Calculated properties

Rh(acac)3 adsorbed on Rh(211) precovered with 0.6 CH3 per nm², 1.78 nm² cell, acac: acetylacetonate by optB88-vdW//rev-vdW-DF2 (remark: the same calculation in rev-vdW-DF2 missed its lab check on clean surfaces) → binding energy to the surface (negative if bound) -2.98 eV, E_ads − E_ads(clean surface), positive if weaker 0.00 eV
the aqueous cleavage of the Si-Si bond of SiH3-SiH3 (a cluster model of silicon) by OH⁻, 4 further explicit waters, etchant at 1 mol/L, associative path by DLPNO-CCSD(T)/CBS//B3LYP-D4 plus ωB97M-V/SMD solvation (remark: this method missed its lab check) → G_rel of the product complex (25 °C, reference: infinitely separated reactants) -81.1 kJ mol⁻¹
dissociative ionization of gas-phase Sn(OH)(Me-amd) via e⁻ + Sn(OH)(Me-amd) → Sn(OH) + Me-amd⁺ (rearranged isomer) + 2 e⁻, Me-amd: N,N'-dimethylacetamidinato by CCSD(T)//ωB97X-D3(BJ) (remark: not checked against measurements) → thermochemical threshold at 0 K 11.83 eV
Ru impurity at the (111) Σ7 twist grain boundary in fcc Cu, with 0.86 solute atoms per square nanometre by RPBE (remark: the same calculation in r2SCAN missed its lab check; the solute's site lies off the boundary plane) → most negative segregation energy among the sites, from the most stable site in bulk Cu (negative = attractive) 0.04 eV